DFT results

Task: estimate the HSE06-D3(BJ)//r2SCAN+rVV10 result for the reaction O-H* + O-SiH(NMe2)2* → (O)2SiH(NMe2)* + HNMe2 (later ligand exchange; following O-H* + SiH(NMe2)3 → O-SiH(NMe2)2* + HNMe2; the grafted Si is bonded to one O of the surface) on hydroxylated α-Al2O3(0001), with 15.3 bridging OH per nm² (1.37 nm² cell) (remark: not checked against measurements; other bonds change too; the by-product is still bonded).
Answer: E_rxn, adsorbed final state, no desorption 0.18 eV and E_des (product) 0.41 eV

Task: estimate the HSE06-D3(BJ)//r2SCAN+rVV10 result for the reaction H* + H* → H2(g) (recombinative desorption) at two bonded surface atoms (Ga-H and As-H) on otherwise clean In0.5Ga0.5As(110) (1.46 nm² cell) (remark: not checked against measurements; one random arrangement of the alloy).
Answer: overall reaction energy, products separated 0.13 eV, E_rxn, adsorbed final state, no desorption 0.02 eV and E_des (product) 0.11 eV